When monoclinic MoAg [No. 11] is calculated with DFT (PBE), the density of states within about 0.2 eV of the Fermi level is 0.530 states/eV per atom and the mean Fermi velocity is 4.949 10⁵ m/s.

When rhombohedral HfZrC2 [No. 166] is calculated with DFT (PBEsol), the density of states within about 0.2 eV of the Fermi level is 0.149 states/eV per atom.

We ran DFT (PBE) on the (110) surface of CSi2 [Imma] (3.8 Å film) and found that its density of states within about 0.2 eV of the Fermi level is 0.459 states/eV per atom.

We ran PBE+D3(BJ) on ZrSeTe [P3m1] and found that its density of states within about 0.2 eV of the Fermi level is 0.257 states/eV per atom and its mean Fermi velocity is 4.229 10⁵ m/s.